{"compound": "surface step CH₂C(O)CHCO* + O* → CHC(O)CHCO* + OH* on the (101̄1) face of ruthenium", "method": "rev-vdW-DF2", "remark": "this method missed its lab check", "barrier height from the separately adsorbed reactants [eV]": 1.71}
{"compound": "the first transition state in the aqueous cleavage of the Si-N bond of SiF2-NH in the ring SiF2NH(SiH2NH)2 (a cluster model of silicon nitride) by HF2⁻", "system": "3 further explicit waters, etchant at 1 mol/L, associative path; at this point: Si-F forms and H transfer", "method": "ωB97M-V/SMD//B3LYP-D4", "WBI of the Si–N bond to the leaving group": 0.77, "net atomic charge of the silicon centre from intrinsic atomic orbitals [e]": 1.93, "q_IAO(leaving N) [e]": -1.19, "Wiberg bond order of the Si–F bond being formed": 0.11}